InGaZnO₄ with an amorphous structure, In atom (neighbours O at 2.09, 2.09, 2.21 and 2.27 Å; nearest metal In at 3.10 Å; 1.9 Å from the defect) with the most spin in its sphere at an O vacancy (charge +1; the missing O was bonded to 2 In and 1 Zn; nearest metals In at 1.9 Å, In at 2.2 Å, Zn at 2.5 Å, Ga at 3.4 Å and Ga at 3.6 Å) by LAK on r2SCAN geometries (remark: a learned potential made the glass; this form is never the stable one in HSE06) → s-projected atomic spin population (PAW sphere) 0.124 electrons, p spin population ρ_p inside the atom's PAW sphere 0.078 electrons, net spin of d character in the atom's projector augmented-wave sphere -0.001 electrons
amorphous indium gallium zinc oxide with an atomic ratio of In:Ga:Zn = 1:3:2, O atom (neighbours Ga at 1.93 Å (which has 5 O), Ga at 1.93 Å (5 O), In at 2.09 Å (5 O); 3.69 Å from the defect) at an O vacancy (charge +1; the missing O was bonded to 1 In, 1 Ga and 1 Zn; nearest metals In at 2.3 Å, Zn at 2.3 Å, Ga at 2.6 Å, Zn at 3.2 Å and Ga at 3.6 Å) by LAK on r2SCAN geometries (remark: a learned potential made the glass; it may ionize in a larger cell; this form is never the stable one in HSE06) → s-projected atomic spin population (PAW sphere) 0.006 electrons, p spin population ρ_p inside the atom's PAW sphere 0.064 electrons